| Compound | Space group | Case | Theory | Remark | Result |
|---|---|---|---|---|---|
| AsIn2N | P-4m2, no. 115 | on the lattice of In2NP | PET-MAD-S 1.6 (machine-learned potential) | - | elastic modulus C44 32.61 GPa; νH 0.373; polycrystalline longitudinal sound velocity 4.784 km s⁻¹; S-wave velocity of the polycrystalline material 2.154 km s⁻¹; elastic Debye temperature θD 265.8 K |
| C2CrTa | P4/mmm, no. 123 | - | PET-OMat-S (machine-learned potential) | - | elastic modulus C44 122.5 GPa |
| Zr2NbCN2 | I4mm | - | PET-OMat-S (machine-learned potential) | - | elastic modulus C44 122.7 GPa; νH 0.253; polycrystalline longitudinal sound velocity 7.776 km s⁻¹; S-wave velocity of the polycrystalline material 4.471 km s⁻¹; elastic Debye temperature θD 644.9 K |
| HfN3VZr | P3m1, no. 156 | - | PET-MAD-S 1.6 (machine-learned potential) | - | elastic modulus C44 179.1 GPa; νH 0.252; polycrystalline longitudinal sound velocity 6.707 km s⁻¹; S-wave velocity of the polycrystalline material 3.863 km s⁻¹; elastic Debye temperature θD 577.1 K |
| Hg4SeTe3 | P-4m2, no. 115 | - | DFT (PBE) | - | elastic modulus C44 17.54 GPa; νH 0.346; polycrystalline longitudinal sound velocity 2.660 km s⁻¹; S-wave velocity of the polycrystalline material 1.290 km s⁻¹; elastic Debye temperature θD 131.0 K |
| LaNaTe2 | R-3m, no. 166 | - | MACE-MPA-0+D3(BJ) (machine-learned potential) | - | elastic modulus C44 18.89 GPa; νH 0.234; polycrystalline longitudinal sound velocity 3.170 km s⁻¹; S-wave velocity of the polycrystalline material 1.868 km s⁻¹; elastic Debye temperature θD 192.1 K |
| CdHgSeTe | R3m, no. 160 | - | PBE+D3(BJ) | doubtful | elastic modulus C44 10.16 GPa; νH 0.380; polycrystalline longitudinal sound velocity 2.957 km s⁻¹; S-wave velocity of the polycrystalline material 1.300 km s⁻¹; elastic Debye temperature θD 137.2 K |
| PbSi7C8 | P3m1 | - | SevenNet-0 (machine-learned potential) | - | elastic modulus C44 89.11 GPa; νH 0.258; polycrystalline longitudinal sound velocity 8.277 km s⁻¹; S-wave velocity of the polycrystalline material 4.729 km s⁻¹; elastic Debye temperature θD 696.2 K |